Ba4Ca3MgGe4 (space group Pm) by r²SCAN -> volume 32.1 Å³/atom
NiCu3 (space group R-3m), (11-20) surface, 5.0 Å film by r²SCAN (remark: doubtful) -> surface energy 2.03 J/m2